According to ωB97X-D3(BJ), gaseous C2F6 (name: hexafluoroethane) has a ZPE of 0.807 eV, a lowest normal-mode frequency (harmonic) of 67 cm⁻¹ and a maximum harmonic wavenumber ν̃_max of 1434 cm⁻¹.

According to PBE0-D3(BJ), gaseous Ni(CO)3(py) (py: pyridine) has an electric dipole moment of 6.11 D, an energy of the highest-lying occupied molecular orbital of -6.46 eV, a calculated HOMO–LUMO gap of 4.73 eV, a zero-point vibrational energy of 302.1 kJ/mol, a standard entropy S° at 298 K of 494 J/(mol K) and a harmonic IR peak position of the most intense band of 2094 cm⁻¹.

According to r2SCAN ΔSCF on r2SCAN+rVV10 geometries, a surface O atom (bonded to Si, and to Si of the adsorbate; 0.1 Å above the adsorbate-free surface's top heavy atom) beside the adsorbed product of the step O-SiMe2(NMe2)* + N2O → O-SiMe(NMe2)(OMe)* + N2 (earlier: SiMe2(NMe2)2 binds at O-H and loses NMe2 as HNMe2) on α-cristobalite SiO2(101) with 4.9 Q³ silanols/nm² (surface concentration Γ = 0.61 nm⁻²) (remark: its lab check passed, but had no case like this; the product may have lower forms) has an O 1s BE (vs. E_vac of the adsorbate-free surface, one-point calibration to experiment) of 537.95 eV, an O 1s chemical shift referenced to the substrate's own O 1s line of -0.02 eV, an initial-state part of BE(O 1s) − BE(substrate O 1s) of 0.01 eV and a relaxation contribution to the O 1s chemical shift with respect to the substrate peak of -0.03 eV.

According to PBE0-D3(BJ)//ωB97X-D3(BJ), the gas-phase dissociative ionization e⁻ + HfH3(SH) → HfH3⁺ + SH + 2 e⁻ (remark: not checked against measurements) has a thermodynamic energy threshold E_thr at 0 K of 11.63 eV.

At the ωB97X-D3(BJ) level, gaseous SbH2Me⁺ (doublet, cation of: dihydrido(methyl)antimony) shows a Sb Hirshfeld charge of 0.73 e, a Hirshfeld charge per terminal H on the central Sb atom of 0.05 e, a Hirshfeld charge on the CH₃ ligand of 0.17 e, a Hirshfeld spin population on the Sb atom of 0.79, an unpaired spin population on each terminal H of the central Sb from Hirshfeld analysis of 0.05 and a Hirshfeld spin population on CH₃ of 0.11.

At the r2SCAN+rVV10 level, Ba-W co-doped m-ZrO2 (P21/c), 6.25 cat% Ba and 6.25 cat% W (stress-free, Zr28Ba2W2O64 SQS supercell, one configuration) shows an ECN of O of 3.0 and a mean bond length around O of 2.107 angstrom.

At the GGA-PBEsol level, the band of the Ge-H stretch of GeH bonded to three Si (one mode per cell) at the reacting site before the step Cl* + H* → HCl(g) (at the two atoms of one dimer (Si-Cl and Ge-H)) on otherwise clean Si(001)-(2×1) surface (slab model with a cell area of 2.4 nm²) shows a harmonic wavenumber of 2015 cm⁻¹.

According to ωB97M-V//ωB97X-D3(BJ), the gas-phase dissociation Hf(NEtMe)2⁻ → Hf(NEtMe) + NEtMe⁻ (remark: not checked against measurements; more diffuse functions might bind the anion more) has a dissociation energy D_0 of 3.22 eV.

At the GGA-PBEsol level, vanadium boride (V3B2) (P4/mbm) (remark: not checked against measurements) shows a ρλ along the a axis at constant λ of 15.9 ×10⁻¹⁶ Ω m², a ρ₀λ product along c (constant mean free path approximation) of 9.69 ×10⁻¹⁶ Ω m² and a (ρ₀λ)_avg, average over transport directions, constant mean free path of 13.1 ×10⁻¹⁶ Ω m².

At the r2SCAN+rVV10 level, CH3COOH adsorbed on bare Co(0001) (associative (non-dissociative) adsorption at 1.19 nm⁻²) shows a Bader charge on the adsorbate (net, positive for electron loss) of -0.07 e, an adsorbate-induced work-function shift, Δφ of -1.31 eV and a magnitude of the net Hirshfeld spin moment on the adsorbate of 0.03 Bohr magnetons.

According to HSE06-D3(BJ)//r2SCAN+rVV10, HfCl4 adsorbed on a full inhibitor layer of aniline (bound by aniline + OH* → C6H6N* + H2O; 4.5 per nm²), less one molecule per cell, on amorphous Al2O3 film surface with an areal OH density of 7.2/nm² (1.11 nm² periodic slab model) (remark: not checked against measurements; one patch of a glass that a learned potential made; the slab has a lower form) has an energy of molecular adsorption, with negative values meaning bound of -1.72 eV.

According to r2SCAN-D4//ωB97X-D3(BJ), the dipolar dissociation (DD) channel e⁻ + LuOCl → Cl⁻ + [LuO]⁺ + e⁻ (gas phase) (remark: not checked against measurements) has a thermodynamic energy threshold E_thr at 0 K of 7.79 eV.

At the RPBE on r2SCAN geometries level, the recoil ejection of O from the surface of initially bare TiN(100), then modified (N replaced by O: 5.6 per nm²) (O atom 0.16 Å below the topmost atom, with 5 O-Ti bonds to the surface, recoil along the outward surface normal, 0.71 nm² cell, 0 K) (remark: not checked against measurements) shows an unrelaxed removal energy of neutral O (all atoms fixed) of 7.51 eV.

At the r2SCAN meta-GGA level, fluorine incorporated in place of oxygen in an amorphous In-Zn-O network (In-to-Zn ratio of 1 to 1) (charge +1, as a fluoride ion, with F bonded to Zn at 1.98 Å, Zn at 2.02 Å, In at 2.26 Å) (remark: a learned potential made the glass) shows a highest harmonic frequency from a partial Hessian of the defect atoms only of 388 cm⁻¹ and a Bader charge on that F atom of -0.79 e.

According to HSE06 on r2SCAN geometries, a Zn atom (neighbours O at 1.95, 1.99 and 2.07 Å; H at 1.61 Å; nearest metal Zn at 2.79 Å; 1.61 Å from the defect) at interstitial H (charge -1; as H on metal; nearest metals Zn at 1.6 Å, In at 2.1 Å, Ga at 2.7 Å, Zn at 2.8 Å and In at 3.2 Å) in a-In–Ga–Zn–O with cation ratio In:Ga:Zn = 2:1:1 (remark: such values missed their lab check; a learned potential made the glass; usually not the lowest form at this charge) has a ⁶⁷Zn NQCC (C_Q) of 23.5 MHz and a η (EFG) of 0.18.

According to r2SCAN ΔSCF on r2SCAN+rVV10 geometries, a C atom (bonded to 2 C and O, and to Ta of the surface) of intact adsorbed acetylacetone (enol) on clean (100) facet of the cubic polymorph of TaN (distorted structure) (surface concentration Γ = 0.65 nm⁻²) (remark: not checked against measurements; the thin slab distorts; the surface is metastable, as it has a lower form; the slab is probably too thin, so it may be 0.4 eV off; at best metastable, as a reacted form is lower) has a core-level C 1s binding-energy shift (relative to C bonded to O and 2 C in gaseous Hacac, 1.31, 1.38 and 1.49 Å from its heavy neighbours, after adding the adsorbate-free surface's work function) of -3.82 eV, an initial-state part of the C 1s shift (relative to C bonded to O and 2 C in gaseous Hacac, 1.31, 1.38 and 1.49 Å from its heavy neighbours, after adding the adsorbate-free surface's work function) of -1.25 eV and a final-state (screening) part of the C 1s shift (relative to C bonded to O and 2 C in gaseous Hacac, 1.31, 1.38 and 1.49 Å from its heavy neighbours, after adding the adsorbate-free surface's work function) of -2.57 eV.

At the r2SCAN+rVV10 level, a cell of 16 MgO formula units in the NaCl structure with 8 Sr substituting for Mg (one SQS realization, zero-stress geometry, s.g. P1) (remark: not checked against measurements) shows an ECoN(Mg) of 4.2, a maximum atomic displacement of Mg relative to its ideal position of 0.76 angstrom and a maximum atomic displacement of O relative to its ideal position of 1.07 angstrom.

At the B3LYP-D4/C-PCM level, the Si(OSiH3)(OH)F-OSiH3 cluster model of SiO2 at the second transition state of silicon–oxygen bond scission by OH⁻ in aqueous medium (3 further explicit waters, etchant at 1 mol/L, associative path; at this point: Si-O breaks) shows a distance between the central Si and the leaving O of 2.357 angstrom and a magnitude of the imaginary vibrational frequency of 178 cm⁻¹.

According to detailed balance with unit sticking on rev-vdW-DF2, AlBr3/Al3Ta(110) (Al-terminated) (remark: this method missed its lab check on binding energies) has a lg(k_des/s⁻¹) at T = 200 °C of -8.3, a lg(k_des/s⁻¹) at T = 300 °C of -4.0 and a lg(k_des/s⁻¹) at T = 400 °C of -1.0.

At the r2SCAN+rVV10 level, AlMe3 adsorbed on Si0.5Ge0.5(100), with OH on each dimer's Si and H on its Ge, on alternate sides of the row (associative (non-dissociative) adsorption at 0.82 nm⁻²) (remark: one random arrangement of the alloy; at best metastable, as a reacted form is lower in r2SCAN+rVV10) shows a Bader charge on the adsorbate (net, positive for electron loss) of 0.04 e and a vacuum level shift upon adsorption of 0.57 eV.

At the rev-vdW-DF2 level, IrO2 adsorbed on the Ir (111) facet (remark: this method missed its lab check on binding energies) shows a harmonic Gibbs free energy of adsorption at 10 Pa and 200 °C of -2.80 eV, a harmonic Gibbs free energy of adsorption at 10 Pa and 300 °C of -2.53 eV and a harmonic Gibbs free energy of adsorption at 10 Pa and 400 °C of -2.25 eV.

At the r2SCAN meta-GGA level, an O atom (bonded to 3 Ga; 3.45 Å from the defect) at an O vacancy holding one H (charge +1; as H on metal; the missing O was bonded to 3 Ga; nearest metals Ga at 1.9 Å, Ga at 2.2 Å, Ga at 2.3 Å, Ga at 3.3 Å and Ga at 3.7 Å) in Ga2O3 with an amorphous structure (remark: not checked against measurements; a learned potential made the glass; without the cell's charged background, about 0.2 eV higher per unit of positive charge; with the core hole its sign may differ) shows a ΔE_B(O 1s, initial state) with respect to the pristine-film O average of -0.50 eV and a defect-induced initial-state shift in the O 1s binding energy of the same atom of 0.03 eV.

According to r2SCAN+rVV10, one In atom on a free-standing pristine TiS2 monolayer with the octahedral 1T structure (remark: this method missed its lab check) has an E_bind at the most favourable binding site, free-atom reference, positive when bound of 2.97 eV, a transition-state energy for penetration relative to the free atom of 1.45 eV, a relative energy of the deepest site (zero: In atom in its bulk) of -0.32 eV and an E_TS for penetration vs. bulk In of 4.10 eV.

At the PBEsol (partly with r2SCAN force constants) + T-matrix and Boltzmann transport level, a Pt_C center in 4H-SiC (polytype 4H, quasicubic carbon site, 1×10^20 charge-neutral defects per cm³, mean over all directions) (remark: the same calculation in r2SCAN missed its lab check; from a small supercell, whose images affect the defect strongly) shows a phonon thermal conductivity at 300 K with the defect's mass mismatch but unchanged force constants of 124 W m-1 K-1 and a LTC at 300 K with the defect modelled solely by changes in interatomic force constants of 199 W m-1 K-1.